Calculated properties

| Compound | Symmetry | Case | Theory | Remark | Result |
|---|---|---|---|---|---|
| HfZrO4 | Pc | N on O's site, on the O site with 2 Hf + 1 Zr neighbours at a mean 2.11 Å, net spin 1 μB at charge 0 and 0 μB at charge -1, in a metastable form at charge -1 | DD-r²SCAN + one-dimensional multiphonon theory with HSE06 coupling | one charge is never the lowest (negative U); the host also self-traps holes; from an extrapolated curve; other routes probably dominate; such values missed their lab check badly, and real capture can be far faster | direct multiphonon hole capture cross-section at 300 K, charge state -1 4.3e-18 cm² |
| perovskite SrHfO3 with 1 Na for Sr and 1 F for O in 8 formula units | - | lowest arrangement found, stress-free, space group Pm | r²SCAN+rVV10 | not checked against measurements | effective coordination number (ECoN) of Na 6.8; largest sodium shift from the ideal position 0.14 Å; average length of the bonds to hafnium 2.074 Å; shortest Hf bond length 2.006 Å; effective coordination number (ECoN) of Hf 5.9; largest hafnium shift from the ideal position 0.09 Å |
| a-InZnO (In:Zn = 5:1) | - | O atom (bonded to 4 In; 3.40 Å from the defect) at an O vacancy holding one H (charge +1; as H on metal; the missing O was bonded to 4 In; nearest metals In at 2.1 Å, In at 2.2 Å, In at 2.2 Å, In at 2.4 Å and In at 3.8 Å) | r2SCAN meta-GGA | such values missed their lab check; a learned potential made the glass; includes a lasting rearrangement of the glass | C_Q (e²qQ/h) of ¹⁷O 2.54 MHz; electric field gradient asymmetry parameter 0.48 |
| AlN | P63mc, No. 186 | O replacing N at a screw-type threading dislocation with a c-type Burgers vector, Burgers vector b = [0001], ξ ∥ [0001], most stable core structure found, defect spacing of 10.0 Å along the dislocation line | HSE06 on r²SCAN geometries | the same calculation in r2SCAN missed its lab check in Si | segregation energy to the dislocation for charge state +1, sign chosen so that positive means attraction 1.61 eV; segregation energy to the dislocation for charge state -1, sign chosen so that positive means attraction 5.18 eV |
| diamond (C) | - | substitutional Co dopant, total magnetic moment 2 μB for q = -1 and 3 μB for q = -2 | r2SCAN meta-GGA | such values missed their lab check | Franck–Condon energy EFC in final charge state -1, from the ground-state geometry of initial charge state -2 0.18 eV; Huang–Rhys factor S for relaxation in charge state -1 from the geometry of charge state -2 3.4; ħω_eff, charge state q = -1, along the -1/-2 configuration coordinate 53 meV; Franck–Condon energy EFC in final charge state -2, from the ground-state geometry of initial charge state -1 0.19 eV; Huang–Rhys factor S for relaxation in charge state -2 from the geometry of charge state -1 3.6; ħω_eff, charge state q = -2, along the -1/-2 configuration coordinate 53 meV |
| loss of one O atom from adsorbed CCHC(O)O to the Pt(111) surface, leaving CCHCO* and O* | - | - | rev-vdW-DF2 | - | C–O distance in the transition state, breaking bond 1.88 Å; ν‡ (magnitude of the imaginary frequency, fixed slab) 305 cm⁻¹; Bader charge on the adsorbate in the transition state (net) -0.78 e; ZPE correction to the forward barrier -0.07 eV |
| aqueous [Fe(C3H4N2)2(H2O)4]²⁺ | - | octahedral, quintet, ligand bound by 2 ring N, protonated at ring N ×2; ligand, in any protonation state: pyrazole | B3LYP-D4/C-PCM with 12 explicit outer waters | - | mean Fe–N_ring bond distance 2.143 Å; average iron–water bond length 2.199 Å; number of hydrogen bonds accepted from the solute by outer-shell water molecules 9; nHB accepted from outer-shell waters 3 |
| breaking of the Zr-O bond by H3PO4(aq) in zirconium silicate modeled as the cluster Zr(OSiH3)2(OH)-OSiH3 | - | 3 additional explicit water molecules, 1 M etchant, pathway in which the metal first binds the incoming group | ωB97M-V/C-PCM//B3LYP-D4 | this method missed its lab check; the metal has fewer neighbors than in many solids, so may react far more easily than its film; the metal may hold too few waters; ωB97M-V's barriers on metals are below measured ones; forms with a further bridge, which can be much lower, were left out | Δ‡G at 25 °C (greatest increase from the reactants or any preceding local minimum) 66.3 kJ mol⁻¹; decadic logarithm of the Eyring–Polanyi rate per bond in s⁻¹ at 25 °C with etchant at 1 mol dm⁻³ 1.2 |
| O-covered Mo(110) (0.50 ML, threefold sites, 2×1) | - | Ru atom (bonded to 7 C) of intact adsorbed tricarbonyl(1,3-cyclohexadiene)ruthenium, coverage 0.89 × 10¹⁴ cm⁻² | r²SCAN ΔSCF on r²SCAN+rVV10 geometries | not checked against measurements; a bond of the surface opens; less sure for a transition metal in a compound | initial-state part of the Ru 3d5/2 shift (relative to Ru bonded to 7 C in gaseous Ru(chd)(CO)3, after adding the adsorbate-free surface's work function) 0.81 eV |
| the reaction Ni(CH2CHCH2)(Cp)* → Ni(cyclo[CCHCHCHCH])(CH2CHCH2)* + H* on Al-terminated Ni2Al3(10-11) | - | - | harmonic transition-state theory on rev-vdW-DF2 | this method missed its lab check on barriers; the path may rise further; only an estimate, as no saddle converged | log10 k_fwd (s⁻¹) at 200 °C 12.1; log10 k_fwd (s⁻¹) at 300 °C 12.1; log10 k_fwd (s⁻¹) at 400 °C 12.1; base-10 logarithm of the reactive sticking coefficient at 300 °C 0.0 |
| NiAl | Pm-3m, No. 221 | vacancy-mediated Nb diffusion, substitutional on the Al site, paired with an Al vacancy, chemical potentials limited by the elemental phases or spontaneous vacancy formation, competing compounds neglected | optB86b-vdW on r²SCAN geometries | the same calculation in r2SCAN missed its lab check; an upper bound; diffusion in real samples may be far faster | Ni-rich activation energy for diffusion via equilibrium vacancies 2.36 eV; Al-rich activation energy for diffusion via equilibrium vacancies 3.43 eV |
| α-Al2O3 | R-3c | Os on Al's site, charge +2, spin 3/2, about C3 symmetry, nucleus: Al with 6 O at 1.84 to 1.98 Å, 3.52 Å from the atom with the most spin, mean of 3 alike | HSE06 hybrid DFT | - | Voronoi spin population of the atom 0.003 electrons; Ns↑ − Ns↓ in the atom's PAW sphere 0.001 electrons; p contribution to the site's PAW-sphere spin magnetisation 0.001 electrons; d-projected spin magnetization within the atom's PAW sphere 0.001 electrons |